When the (110) monoclinic CoPS surface [P2_1/c] (d_slab = 11.3 Å) is calculated with HSE06, the E_vac − E_VBM is 5.13 eV.

When tetragonal Cu2CdO4 [I4_1/a] is calculated with HSE06, the formation energy from the elements is -0.60 eV atom⁻¹.

We ran LDA on a neutral O interstitial in MnGa4Al [I4/mcm] (24-atom cell) (remark: doubtful) and found that its M_tot per cell is 2.866 Bohr magnetons.

When a neutral Cr monovacancy (V_Cr) (next to 8 Cr) in cubic WCr3 [Fm-3m] (W-rich environment, 32 atoms per supercell) is calculated with BEEF-vdW (remark: doubtful: it includes the strain energy of another functional's geometry), the E_form is 3.32 eV.

When a neutral Ni monovacancy (V_Ni) in orthorhombic NiAu4Cu3 [Pmmm] (supercell size: 32 atoms) is calculated with HSE06, the density of states within about 0.4 eV of the Fermi energy is 0.255 states/eV per atom.

When monoclinic Ba4Zn2PNAs2 [Pm] is calculated with r2SCAN, the formation energy from the elements is -1.00 eV atom⁻¹.

When the (110) monoclinic IrBiP surface [P2_1/c] (d_slab = 8.6 Å) is calculated with PBEsol, the E_surf is 1.41 J/m^2.

We ran HSE06 on a (10-10) film of Ca6AuSb2 (ca. 14 Å thick, in the ordered crystal's own setting, outermost Ca sites occupied by Ba) (remark: doubtful: this k-mesh is coarse for a metal) and found that its electron work function is 1.87 eV.

When monoclinic KH3Cu2Se2O10 [C2/m] is calculated with PBEsol, the calculated largest spacing between adjacent energy levels near the Fermi level is 1.202 eV and the calculated HOMO-LUMO energy gap ΔE_HL is 0.383 eV.

When rhombohedral La2BiS [R-3m] is calculated with r2SCAN, the lattice parameter along the a axis is 4.442 Å, the unit cell dimension c is 21.72 Å, the ρ is 6.961 g/cm³, the average nearest-neighbor distance is 3.089 Å and the shortest interatomic distance d_min is 3.035 Å.

When the (110) tetragonal Sc3Ir2Zn surface [P4/mmm] (d_slab = 9.0 Å) is calculated with HSE06, the electron work function is 3.95 eV.

We ran r2SCAN on N-site Se (Se_N) (next to 1 C) in alpha-CoC4N6 (1 of 24 replaced) (remark: doubtful) and found that its M_tot per cell is 5 Bohr magnetons and its largest on-site spin moment is 1.494 Bohr magnetons.

When Fe-site Pt (Pt_Fe) (next to 4 Fe and 4 Si) in gupeiite (Fe3Si) (1 of 24 replaced) is calculated with PBEsol, the substitutional energy is 0.10 eV.

We ran GAM on the (110) tetragonal V8Co surface [I4/mmm] (d_slab = 18.5 Å) and found that its electron work function is 4.64 eV.

We ran PBEsol on Mo-site Mn (Mn_Mo) (next to 8 Ge and 2 Si) in tetragonal MoGeSi [P4/mmm] (1 of 8 replaced) and found that its density of states within about 0.4 eV of the Fermi energy is 0.218 states/eV per atom, its near-E_F spin polarization is 8.42 %, its M_tot per cell is 0.616 Bohr magnetons and its largest on-site spin moment is 0.707 Bohr magnetons.

When the (001) scheelite-type LiScF4 surface (d_slab = 12.5 Å) is calculated with optPBE-vdW, the E_vac − E_VBM is 9.47 eV.